Simulation summary

formula, space group, case, theory, computed electronic gap between occupied and empty levels [eV]
trigonal Cd5ZnS3Se3, P3m1, "neutral antisite S on the Se sublattice (site 3 of 3), cell size N_atoms = 36", r²SCAN, 1.173
hexagonal Ti3Al, P63/mmc, "Pb replacing Ti, site fraction 1/18", HSE, 0.081
Ge7Si, Pm, "neutral Ge vacancy (site 4 of 7), 32-atom cell", r2SCAN+rVV10, 0.000
trigonal Cd4Zn4S5Te3, P3m1, "Br replacing S (site 5 of 5), site fraction 1/15", r²SCAN, 0.000
LaScNiS3, P21/m, "neutral S interstitial, 24-atom cell", LAK, 0.000
tetragonal CuIn2AsSe2, I-4m2, "Sb replacing Se, site fraction 1/10", HSE, 0.000
trigonal Sn2PtS2Se4, P3m1, "neutral missing Se atom (site 3 of 4), cell size N_atoms = 63", rVV10, 0.055
B3 AlAs, -, "Cu replacing Al, site fraction 1/16", r2SCANh, 0.000